Crystal, Symmetry, System, Theory, Remark, Result
Mg4Te3S, Cm, -, DFT (r2SCAN), -, volume 30.6 Å³ per atom
Li2BiNbO6, R3, +0.5% uniaxial strain along [0001], DFT-PBEsol, doubtful, direction-averaged hole mass mh (harmonic mean) 2.255 m_e
CuS2, "Pnnm, no. 58", -, DFT (LDA), doubtful: it includes the strain energy of another functional's geometry, energy difference ΔE with respect to the Pa-3 phase 0.61 meV per atom
Si6GeSn5, "P3m1, no. 156", -, GFN1-xTB (tight binding), -, elastic modulus C44 17.67 GPa; polycrystalline Poisson's ratio ν (Hill average) 0.358; estimated Vickers hardness (empirical correlation) 2.914 GPa; longitudinal sound velocity vl (polycrystalline) 4.473 km s⁻¹; transverse sound velocity vt of the polycrystalline aggregate 2.104 km s⁻¹; elastic Debye temperature θD 236.5 K
Cd3ZnSe4, "Cm, no. 8", -, DFT-PBEsol, -, length of lattice vector a 15.64 angstrom; b lattice parameter 4.215 angstrom; c-axis lattice parameter 7.319 angstrom; D_calc 5.586 g cm⁻³; ⟨dNN⟩ 2.541 angstrom; angle between the a and c axes of the conventional cell 117.7 deg
TaTe2, R-3m, -, vdW-DF2, -, formation energy from the elements -0.19 eV/atom
thortveitite-type Mg2As2O7, -, -1.5% biaxial strain parallel to (010), DFT-PBE, -, longest O–neighbour distance in the first coordination sphere 1.730 angstrom; lattice strain Δd/d0 of the (010) planes 1.539 %
Ni2AuPb, "Fm-3m, no. 225", -, MACE-MPA-0 (machine-learned potential), -, bulk elastic modulus 118 GPa